DFT results

SrCaPtAl (space group #160) was studied in HSE06, where its average DOS within approximately ±0.2 eV of the Fermi level equals 0.604 states/eV per atom and its average band velocity magnitude at EF equals 5.540 10⁵ m/s.
Within PBEsol, the (110) surface of TiNi3Zn2 (space group P4/mmm) (3.8 Å film) is found to have an average DOS within approximately ±0.2 eV of the Fermi level of 0.787 states/eV per atom.
Within TASK, the (001) surface of Pd2Zn3Al2 (space group #12) (thickness t = 12.6 Å) is found to have an average DOS within approximately ±0.2 eV of the Fermi level of 0.291 states/eV per atom.
The (100) surface of Ta2RuSi2 (space group #12) (thickness t = 8.6 Å) was studied in r2SCAN+rVV10, where its average DOS within approximately ±0.2 eV of the Fermi level equals 0.697 states/eV per atom.
The (10-10) surface of Ti2CoGa3 (space group #194) (thickness t = 8.7 Å) was studied in LDA, where its average DOS within approximately ±0.2 eV of the Fermi level equals 1.168 states/eV per atom, its spin polarisation near the Fermi level equals -0.42 % and its highest spin moment of any atom equals 0.241 Bohr magnetons.
Within PBEsol, the (101) surface of La3Ag2Zn (space group #123) (thickness t = 10.6 Å) (remark: doubtful) is found to have an average DOS within approximately ±0.2 eV of the Fermi level of 1.137 states/eV per atom.
Within rMS-RPBEl, ScZr4Cu (space group P4/mmm) is found to have an average DOS within approximately ±0.2 eV of the Fermi level of 1.205 states/eV per atom.
Within WC, the (010) surface of CoPdAu2Sn4 (space group C2/m) (6.2 Å film) is found to have an average DOS within approximately ±0.2 eV of the Fermi level of 0.568 states/eV per atom.
Within TASK, the (010) surface of TaRhGe (space group #62) (thickness t = 3.8 Å) is found to have an average DOS within approximately ±0.2 eV of the Fermi level of 0.754 states/eV per atom.
The (100) surface of ZrCoPt2 (space group I4/mmm) (7.8 Å film) was studied in v2-sregTM, where its average DOS within approximately ±0.2 eV of the Fermi level equals 0.781 states/eV per atom, its spin polarisation near the Fermi level equals -30.22 % and its highest spin moment of any atom equals 1.963 Bohr magnetons.
The (11-20) surface of Hf2GaC (space group #194) (thickness t = 8.1 Å) was studied in HSE06, where its average DOS within approximately ±0.2 eV of the Fermi level equals 0.518 states/eV per atom.
Within r2SCAN, MoNi2Si3 (space group #160) is found to have an average DOS within approximately ±0.2 eV of the Fermi level of 0.452 states/eV per atom.
The (11-20) surface of FePd3 (space group R-3m) (6.8 Å film) was studied in PBEsol, where its average DOS within approximately ±0.2 eV of the Fermi level equals 1.047 states/eV per atom, its spin polarisation near the Fermi level equals -23.01 % and its highest spin moment of any atom equals 3.180 Bohr magnetons.
The (100) surface of IrPt4Pd3 (space group #139) (thickness t = 5.8 Å) was studied in HSE06 (remark: doubtful), where its average DOS within approximately ±0.2 eV of the Fermi level equals 1.015 states/eV per atom.
WPt3 (space group Pmmn) was studied in PBEsol, where its average DOS within approximately ±0.2 eV of the Fermi level equals 0.619 states/eV per atom.
HfZr4CN4 (space group #44) was studied in PBEsol, where its average DOS within approximately ±0.2 eV of the Fermi level equals 0.310 states/eV per atom, its VRH shear modulus G equals 167.6 GPa, its polycrystalline Young's modulus (Hill) equals 415.1 GPa, its Poisson's ratio (Hill) equals 0.238, its polycrystalline P-wave velocity equals 7.566 km/s and its S-wave velocity of the polycrystalline material equals 4.434 km/s.
The (11-20) surface of Ir3Si2 (space group P-3m1) (7.9 Å film) was studied in HSE06, where its average DOS within approximately ±0.2 eV of the Fermi level equals 0.407 states/eV per atom.
Within rVV10, the (101) surface of NbIr (space group P4/mmm) (9.1 Å film) (remark: doubtful: the cells may differ in a second way, such as a distortion that only some of them made, so their differences needn't come from the stated change) is found to have an average DOS within approximately ±0.2 eV of the Fermi level of 0.892 states/eV per atom.
Within LDA, a (0001) slab of Pt3Ag2 (about 12 Å thick, with ruthenium in place of the outermost platinum) is found to have an average DOS within approximately ±0.2 eV of the Fermi level of 1.408 states/eV per atom, a spin polarisation near the Fermi level of 14.41 % and a highest spin moment of any atom of 0.630 Bohr magnetons.
Within r2SCAN, the (100) surface of perovskite CaNbO3 (thickness t = 8.5 Å) is found to have an average DOS within approximately ±0.2 eV of the Fermi level of 0.457 states/eV per atom.
The (001) surface of HfMoGe (space group Pnma) (4.1 Å film) was studied in r2SCAN+D3(BJ), where its average DOS within approximately ±0.2 eV of the Fermi level equals 0.854 states/eV per atom.
Within HSE06, the (101) surface of Ru2PtGa3 (space group #123) (thickness t = 8.6 Å) is found to have an average DOS within approximately ±0.2 eV of the Fermi level of 0.349 states/eV per atom.
Within WC, the (100) surface of LaAuZn2Si (space group #44) (thickness t = 12.7 Å) is found to have an average DOS within approximately ±0.2 eV of the Fermi level of 0.489 states/eV per atom.
Within r2SCAN, the (100) surface of Ti2Pd3 (space group #63) (thickness t = 21.1 Å) is found to have an average DOS within approximately ±0.2 eV of the Fermi level of 0.954 states/eV per atom.